First-principles data

When a Zr self-interstitial in baddeleyite (zirconium oxide) (charge +2, atom: Zr with 7 O at 2.06 to 2.28 Å, 4.3 Å from the defect) is calculated with PBEsol ΔSCF on r²SCAN geometries (remark: such values missed their lab check, which had only other elements; less sure, as charge may have moved towards the hole), the Zr 3d core-level shift relative to the perfect crystal is 0.18 eV.
When a Zr atom (bonded to 7 O at 2.06 to 2.39 Å and 1 H at 2.15 Å; bonded to the added H; 6.1 Å into the orthorhombic Hf0.5Zr0.5O2 from the interface) at interstitial H (charge -1; 4.1 Å into the orthorhombic Hf0.5Zr0.5O2 from the interface) in a stack of orthorhombic Hf0.5Zr0.5O2(100) on amorphous SiO2 is calculated with r²SCAN ΔSCF on HSE06 geometries (remark: atoms' shifts narrowly missed their lab check; one small model of the interface; the alloy is an ordered stand-in), the Zr 3d chemical shift relative to the same atom in the absence of the defect is -0.13 eV.
When a Zr atom (bonded to 6 O at 1.98 to 2.23 Å; 2.8 Å from the defect's centre; 1.1 Å into the amorphous ZrO2 from the interface) at interstitial H (charge +1; at the interface) in a stack of amorphous ZrO2 on amorphous Al2O3 is calculated with HSE06 ΔSCF (remark: atoms' shifts narrowly missed their lab check; one small model of the interface), the Zr 3d CLS vs. mean BE inside defect-free a-ZrO₂ is 0.55 eV.
We ran r²SCAN ΔSCF on H at an interstitial site in ordered Hf₀.₅Zr₀.₅O₂ in Pc (polar orthorhombic phase, Hf and Zr in alternate (001) planes, charge +1, atom: Zr with 7 O at 2.02 to 2.32 Å, 4.3 Å from the defect) (remark: such values missed their lab check, which had only other elements) and found that its Zr 3d core-level shift relative to the perfect crystal is 0.18 eV, its initial-state contribution to the Zr 3d core-level shift relative to the perfect crystal is 0.18 eV and its final-state relaxation contribution to the Zr 3d BE shift from the perfect-lattice value is 0.00 eV.
When a complex of Zr at the Si position and an O-site vacancy in quartz (silicon dioxide) in P3₂21 (charge +2, atom: Zr with 6 O at 1.89 to 2.64 Å, part of the defect) is calculated with PBEsol ΔSCF on r²SCAN geometries (remark: such values missed their lab check, which had only other elements; an unsure alignment), the Zr 3d XPS chemical shift vs. Zr on the Si site (q = 0) is 1.96 eV.
When a Zr atom (bonded to 7 O at 2.08 to 2.34 Å; 2.6 Å from the defect's centre; 2.9 Å into the monoclinic ZrO2(010) from the electrode's outer plane) at interstitial H (2.0 Å into the monoclinic ZrO2(010) from the electrode's outer plane) in a stack of (010)-oriented monoclinic ZrO₂ between two (001)-oriented TiN electrodes with O added at an areal density of 5.5 nm⁻² is calculated with r²SCAN ΔSCF (remark: atoms' shifts narrowly missed their lab check; one small model of the interface; without the defect, a final state screened by an electron from the metal, up to 1 eV under the poorly screened one; a final state screened by an electron from the metal, up to 1 eV under the poorly screened one), the Zr 3d chemical shift relative to the same atom in the absence of the defect is 0.03 eV.